Simulation summary

cubic WMnNiAl in F-43m, strained +4.5% in shear between [001] and [110] by GGA-PBEsol → average DOS within approximately ±0.2 eV of the Fermi level 1.163 states/eV per atom, mean Fermi velocity ⟨vF⟩ 2.490 10⁵ m/s, ΔE vs. the undeformed cell 9.492 meV atom⁻¹, tangential stress 5.407 GPa
wurtzite-derived zinc silicon nitride, ε_biax = -1% in the (001) plane by r²SCAN → ΔE vs. the undeformed cell 3.149 meV atom⁻¹, average in-plane normal stress (+ tensile, − compressive) -4.991 GPa
monoclinic LiYBr₄ in C2/m by r²SCAN+D3(BJ) (remark: without LO-TO splitting) → ω_max(Γ) 267 cm-1
tetragonal Pt₅Mg in P4/mmm by HSE12 → average DOS within approximately ±0.2 eV of the Fermi level 0.722 states/eV per atom
tetragonal SrRhZn in P4/nmm by LDA (remark: doubtful: it includes the strain energy of another functional's geometry) → E_form -0.29 eV atom⁻¹
TaNbVSi6 in P2 by r²SCAN+SOC → average DOS within approximately ±0.2 eV of the Fermi level 0.391 states/eV per atom
orthorhombic CdInNO in Pmc2₁, lattice parameters set to ZnInNO values by r²SCAN → nearest-neighbor distance averaged over all atoms 2.051 Å, mean Cd-site bond distance (CN = 4) 2.123 Å
tetragonal IrSi₂ in I4/mcm by HSE (remark: without LO-TO splitting) → ω_max(Γ) 489 cm-1
tetragonal ZrVW₂ in P4/mmm by optPBE-vdW → average DOS within approximately ±0.2 eV of the Fermi level 1.235 states/eV per atom, mean Fermi velocity ⟨vF⟩ 4.054 10⁵ m/s, direction-averaged ωp 6.643 eV, unscreened plasma energy in the basal plane 7.135 eV, c-axis unscreened plasma energy 5.530 eV, (ρλ)_avg over directions 5.869 10⁻¹⁶ Ω m²
SnN in P-62m by r²SCAN-L → average DOS within approximately ±0.2 eV of the Fermi level 0.144 states/eV per atom
Ni3Al in I4/mmm by HISS (remark: doubtful: it relaxed to a cell whose proportions differ from the given one's by over 8%) → V/N 10.8 Å^3/atom
MgZnO2 in P-4m2 by r²SCAN → lowest zone-center optical phonon frequency (negative if imaginary) 188.0 cm-1, direction-averaged lattice contribution to the thermal conductivity at room temperature 44.02 W/mK, 300 K lattice thermal conductivity (LTC) transverse to the c axis 48.45 W/mK, lattice contribution to the c-axis thermal conductivity at room temperature 35.17 W/mK, κl,avg (300 K, no isotope scattering) 48.00 W/mK
trigonal Hf₂ZrPbSe₈ in P3m1 by rVV10 → lowest zone-center optical phonon frequency (negative if imaginary) 11.54 cm-1
monoclinic SrAg₂SiSTe₃ in Cm by GGA-PBEsol (remark: doubtful) → directional harmonic mean hole mass ⟨1/mh*⟩⁻¹ 0.676 m₀
cubic Fr₂TlInCl₆ in Fm-3m by GGA-PBEsol → bulk modulus B0 22 GPa
tetragonal In₂AsBi in I-42d by PET-MAD-S 1.6 (machine-learned potential) → Voigt–Reuss–Hill shear modulus 21.45 GPa, polycrystalline Young's modulus (Hill) 55.43 GPa, second-order elastic constant C11 61.94 GPa, second-order elastic constant C12 34.85 GPa, second-order elastic constant C13 35.39 GPa, second-order elastic constant C33 64.20 GPa
CrCoPd2 in P4/mmm by MACE-MPA-0 (machine-learned potential) → bulk modulus B0 164 GPa
rhombohedral LiFeO₃ in R-3 by BEEF-vdW → CBM effective mass 3.72 m₀
trigonal Ga₅AlP₄As₂ in P3m1, under uniaxial strain of -2% in the [11-20] direction by r²SCAN → V/N 21.1 Å^3/atom
cubic TiMnRhGe in F-43m, lattice parameters set to TiMnRhSn values by LDA → net magnetic moment μ 0.00 μ_B/atom
BaPtSeO6 in P312 by PET-OMat-S (machine-learned potential) (remark: without LO-TO splitting) → ω_max(Γ) 658 cm-1
LiNbO3-type MgTiO3 in R3c by r²SCAN (remark: doubtful) → CBM effective mass 1.87 m₀
orthorhombic RuWO₅ in Amm2 by HISS → average DOS within approximately ±0.2 eV of the Fermi level 0.148 states/eV per atom
tetragonal Zr₂TiAu in P4/mmm, lattice parameters set to Zr₂TiCu values by WC+SOC → average DOS within approximately ±0.2 eV of the Fermi level 0.806 states/eV per atom